Simulation summary

Mg₄SnSb (P4/mmm, #123) was studied in r2SCAN, where its imaginary dielectric function ε_2 (interband only) at 0.5 eV equals 22, its imaginary dielectric function ε_2 (interband only) at 0.75 eV equals 4.7, its imaginary dielectric function ε_2 (interband only) at 1 eV equals 1.3, its imaginary dielectric function ε_2 (interband only) at 1.25 eV equals 1.4, its imaginary dielectric function ε_2 (interband only) at 1.5 eV equals 1.5 and its imaginary dielectric function ε_2 (interband only) at 2 eV equals 3.0.

Li₈AuCd₃ (Cm, #8) was studied in r2SCAN, where its imaginary dielectric function ε_2 (interband only) at 3 eV equals 6.2 and its imaginary dielectric function ε_2 (interband only) at 5 eV equals 2.5.